First-principles data

According to r2SCAN, a Zn atom (bonded to 3 O and 1 H; to 4 O without the defect; 1.76 Å from the defect) at an O vacancy holding one H (charge -1; as H on metal; the missing O was bonded to 1 In, 1 Ga and 1 Zn; nearest metals Ga at 1.8 Å, Zn at 2.1 Å, In at 2.3 Å, Zn at 2.9 Å and Zn at 3.2 Å) in low-density non-crystalline InGaZnO4 (mass density 5.24 g/cm³) (remark: not checked against measurements; a learned potential made the glass; it may ionize in a larger cell; metals trap two of the electrons, and in HSE06 such forms are almost never as stable as charge +1; without the cell's charged background, about 0.2 eV higher per unit of positive charge; with the core hole its sign may differ) has an initial-state Zn 1s binding-energy shift (relative to its element's mean in the defect-free film) of 0.48 eV and an initial-state Zn 1s binding-energy shift (relative to the same atom without the defect) of 0.79 eV.